Calculated properties

compound & system & method & remark & result \\
\hline
elementary step NH(ads) + O(ads) → OH(ads) + N(ads) on Ir(111) & - & rev-vdW-DF2 & not checked against measurements & ΔE$_r$ (each adsorbed species calculated separately) 0.46 eV \\
decomposition of CHOH* into COH* and H* over Ni/Si-terminated NiSi(010) (lattice constants ordered b < a < c) & - & RPBE//rev-vdW-DF2 & not checked against measurements & ΔE$_r$ (each adsorbed species calculated separately) 0.26 eV \\
surface reaction CH$_3$C(CH)CH_ads → CH$_3$CCH_ads + CH_ads at the Al/Ir-terminated (110) surface of IrAl & - & rev-vdW-DF2 & not checked against measurements & ΔE$_r$ (each adsorbed species calculated separately) 0.08 eV \\
α-cristobalite SiO$_2$(101) with a surface Si-H density of 4.9 nm⁻² & reaction HfCl4 → HfCl3* + Cl* (opening one of the surface's Si-O bonds), supercell area of 1.63 nm² & r2SCAN+rVV10 & not checked against measurements & ΔE, separated reactants → adsorbed products 0.64 eV \\
SiCl$_4$* → SiCl$_3$* + Cl* on the Si-terminated Mo$_3$Si(110) surface & - & optB88-vdW//rev-vdW-DF2 & not checked against measurements & ΔE$_r$ (each adsorbed species calculated separately) -1.14 eV \\
hydroxylated monoclinic ZrO2(-111), with 4.5 bridging OH per nm² & reaction O-H* + Ru(tmm)(CO)3 → O-Ru(CO)3(tmm·H)* (Ru(tmm)(CO)3 = tricarbonyl(trimethylenemethane)ruthenium), 1.33 nm² cell & rev-vdW-DF2//r2SCAN+rVV10 & not checked against measurements & ΔE, separated reactants → adsorbed products -0.34 eV \\
dissociation of adsorbed SiCl$_2$F into adsorbed SiClF and an adsorbed Cl atom on Si-terminated IrSi(011) (axes b < a < c) & - & r2SCAN+rVV10//rev-vdW-DF2 & not checked against measurements & ΔE$_r$ (each adsorbed species calculated separately) -0.68 eV \\
the reaction CH3CHCH2* → CH3CHCH* + H* on Si-terminated tetragonal MoSi2(112) & - & optB88-vdW//rev-vdW-DF2 & not checked against measurements & ΔE$_r$ (each adsorbed species calculated separately) 0.00 eV \\
the reaction Ni(CH2CCH2)* → Ni* + CH2CCH2* on Si-terminated NiSi2(111) & - & r2SCAN+rVV10//rev-vdW-DF2 & this method puts whole depositions too far uphill & ΔE$_r$ (each adsorbed species calculated separately) -0.42 eV \\
amorphous WO$_3$ with 4.1 OH/nm² (model of the native oxide on W) & reaction O-H* + HfCl4 → O-HfCl3* + HCl at a full inhibitor layer of acetic acid (bound by AcOH + OH* → C2H3O2* + H2O; 3.4 per nm²), supercell area of 1.46 nm² & r2SCAN+rVV10 & not checked against measurements; one patch of a glass that a learned potential made & ΔE, separated reactants → adsorbed products -0.72 eV; energy of the separated products relative to the separated reactants -0.40 eV \\
the reaction ZrCp2* → Zr(cyclo[CCHCHCHCH])(Cp)* + H* on Si-terminated ZrSi2(021) (axes c < a < b) & - & RPBE//rev-vdW-DF2 & this method puts whole depositions too far uphill & ΔE$_r$ (each adsorbed species calculated separately) -0.99 eV \\
MoOCl$_4$* → MoCl$_4$* + O* on the Si-terminated Mo$_5$Si$_3$(110) surface & - & RPBE//rev-vdW-DF2 & this method puts whole depositions too far uphill; a bond is so stretched that an adsorbate may be little more than its pieces & ΔE$_r$ (each adsorbed species calculated separately) -1.01 eV \\
Si$_4$O$_5$N$_2$ with an amorphous structure & reaction Si-O + HF → Si-F + H-O of one molecule with one Si-O bond, single typical site: bond length 1.59 Å, Si under attack with 4 O neighbors, departing O with 2 Si neighbors and a bond angle of 128° & PBE0-D3(BJ) on r2SCAN+rVV10 geometries & the same calculation in r2SCAN+rVV10 missed its lab check on reaction energies; a learned potential made the glass; the attacked bond doesn't fully break & reaction energy relative to the gas-phase molecule and the pristine glass (negative = exothermic) 0.74 eV \\
the reaction cyclo[CH2CH2CHCHCH]* → CpH* + H* on Si-terminated C49-TiSi2(021) (axes a < c < b) & - & r2SCAN+rVV10//rev-vdW-DF2 & not checked against measurements & ΔE$_r$ (each adsorbed species calculated separately) -0.03 eV \\
amorphous Na2Si2O5 & reaction Si-O + H2O → Si-OH + H-O of one molecule with one Si-O bond, lowest found in a search over such bonds & rev-vdW-DF2 on r2SCAN+rVV10 geometries & the same calculation in r2SCAN+rVV10 missed its lab check on reaction energies; a learned potential made the glass; the search is unsure in glasses with a metal & reaction energy relative to the gas-phase molecule and the pristine glass (negative = exothermic) -1.21 eV \\
amorphous HfO$_2$ surface with an OH density of 6.7 nm⁻² & reaction O-H* + SiMe3Cl → O-SiMe3* + HCl (SiMe3Cl = chlorotrimethylsilane), supercell area of 1.19 nm² & HSE06-D3(BJ)//r2SCAN+rVV10 & not checked against measurements; one patch of a glass that a learned potential made & energy of the separated products relative to the separated reactants -0.32 eV \\
ligand dissociation (Al(CH$_3$CH(CH$_2$)CH$_3$)3I* → Al(CH$_3$CH(CH$_2$)CH$_3$)2I* + CH$_3$CH(CH$_2$)CH$_3$*) on the Al termination of Al$_3$Ti(110) & - & RPBE//rev-vdW-DF2 & this method puts whole depositions too far uphill & ΔE$_r$ (each adsorbed species calculated separately) -0.17 eV \\
bare W(110) surface & reaction [C4H11O3Si]H* + HfCl4 → [C4H11O3Si]HfCl3* + HCl at a full inhibitor layer of butyltrihydroxysilane (bound by Si(nBu)(OH)3 → SiC4H11O3* + ½ H2; 5.4 per nm²), supercell area of 1.48 nm² & rev-vdW-DF2//r2SCAN+rVV10 & not checked against measurements; a product has no bond to the surface, and might desorb; the separated products may be too high & energy of the separated products relative to the separated reactants 1.08 eV \\
dissociation of Mo(NH$_3$)Cl$_2$* into MoCl$_2$* and NH$_3$* on Mo/N-terminated β-Mo$_2$N(001) & - & rev-vdW-DF2 & this method puts whole depositions too far uphill; the program warned about an electronic state & ΔE$_r$ (each adsorbed species calculated separately) -0.01 eV \\
dissociation step cyclo[CH$_2$CHCHCHCHCH]_ads → C$_6$H$_6$_ads + H_ads on the Cu(111) slab & - & rev-vdW-DF2 & not checked against measurements & ΔE$_r$ (each adsorbed species calculated separately) -0.51 eV \\
H/Si$_{0.5}$Ge$_{0.5}$(100)-(2×1) (two H per dimer, one on each atom) & reaction Ge-H* + SiHCl3 → Ge-SiHCl2* + HCl, supercell area of 1.22 nm² & optB88-vdW//r2SCAN+rVV10 & not checked against measurements; one random arrangement of the alloy; other bonds change too & ΔE, separated reactants → adsorbed products 0.13 eV; energy of the separated products relative to the separated reactants 0.31 eV; desorption energy E$_{des}$ of the gas-phase product 0.18 eV \\
a-Si$_3$N$_4$ with an areal density of 4.3 per nm² for NH$_2$ and 4.3 per nm² for NH & reaction N-H* + MoO2Cl2 → N-MoO2Cl* + HCl at a full inhibitor layer of trichloro(propyl)silane (bound by Si(nPr)Cl3 + H* → SiC3H7Cl2* + HCl; 2.6 per nm²), supercell area of 1.16 nm² & rev-vdW-DF2//r2SCAN+rVV10 & not checked against measurements; its edge-sharing tetrahedra may be unusually reactive; one patch of a glass that a learned potential made; the slab has a lower form & energy of the separated products relative to the separated reactants 0.67 eV \\
bare Ru(0001) surface & reaction HfI4 → HfI4* (between the inhibitors) at a full inhibitor layer of ethanol (bound by EtOH → C2H5O* + ½ H2; 5.7 per nm²), less one molecule per cell,, supercell area of 1.57 nm² & optB88-vdW//r2SCAN+rVV10 & not checked against measurements; the inhibitors move aside, over an unknown barrier & ΔE, separated reactants → adsorbed products -2.92 eV \\
*Al(CH$_3$CH(CH$_2$)CH$_3$)2 + *TiBr$_4$ → *Al(CH$_3$CH(CH$_2$)CH$_3$)2Br + *TiBr$_3$ step over the Al-terminated γ-TiAl (110) facet & - & rev-vdW-DF2 & this method puts whole depositions too far uphill & ΔE$_r$ (each adsorbed species calculated separately) 0.20 eV \\
BHN(CH$_3$)$_2$* → N(CH$_3$)$_2$* + BH* on Mo(111) & - & optB88-vdW//rev-vdW-DF2 & not checked against measurements & ΔE$_r$ (each adsorbed species calculated separately) 0.06 eV \\
C2* → 2 C* on the Al-terminated Al$_3$Ta(110) surface & - & optB88-vdW//rev-vdW-DF2 & not checked against measurements & ΔE$_r$ (each adsorbed species calculated separately) 1.11 eV \\
the reaction Ta(N(CH3)2)* → Ta* + N(CH3)2* on N-terminated ε-TaN(10-11) & - & optB88-vdW//rev-vdW-DF2 & this method puts whole depositions too far uphill & ΔE$_r$ (each adsorbed species calculated separately) 0.35 eV \\
AlN(0001) with every outermost Al atom capped, 75% by NH$_2$ and 25% by NH$_3$ & reaction Ru(tmm)(CO)3 → Ru(tmm)(CO)2* + CO (Ru(tmm)(CO)3 = tricarbonyl(trimethylenemethane)ruthenium), supercell area of 1.00 nm² & rev-vdW-DF2//r2SCAN+rVV10 & not checked against measurements; the polar slab has an unscreened field & ΔE, separated reactants → adsorbed products 0.70 eV; energy of the separated products relative to the separated reactants 0.86 eV; desorption energy E$_{des}$ of the gas-phase product 0.16 eV \\
clean Ge(001)-2×1 & reaction PH3(g) → PH2* + H* (dissociative adsorption; PH2 goes to the Ge atom and H to the P atom) at the two atoms of one dimer (bare Ge and bare P), 2.56 nm² cell & r2SCAN+rVV10 & not checked against measurements & energy of the product relative to the separated reactants -1.31 eV \\
reaction AlH(iPr-amd)* → Al(iPr-amd)* + H* on Al/Ni-terminated NiAl(110) & iPr-amd: N,N'-diisopropylacetamidinate & rev-vdW-DF2 & this method puts whole depositions too far uphill & ΔE$_r$ (each adsorbed species calculated separately) -0.09 eV \\
organosilicate glass (SiCOH) with one methyl group to three Si (modelled as Si30C10O55H30) & reaction Si-CH3 + NH3 → Si-NH2 + CH4 of one molecule with one Si-CH3 bond, at one 1.83 Å bond picked as typical, with the attacked Si bonded to 3 O and 1 C, and the leaving C to 3 H and 1 Si at angles of 108°, 112° and 113° to the bond & rev-vdW-DF2 on r2SCAN+rVV10 geometries & the same calculation in r2SCAN+rVV10 missed its lab check on reaction energies; the glass is a bond-switching model & net reaction energy (zero at infinitely separated molecule and glass, byproduct evolved as free gas, exothermic negative) -0.60 eV \\
fluorinated α-Al$_2$O$_3$(0001) with 15.3 F/nm² & ligand transfer F* + Hacac → acac* + HF, which hands acac to a top Al atom (originally bonded to 3 O and 3 F), cell area 1.37 nm² & r2SCAN+rVV10 & not checked against measurements; a surface atom is also pulled from its site & reaction energy before product desorption, relative to the separated reactants 1.56 eV \\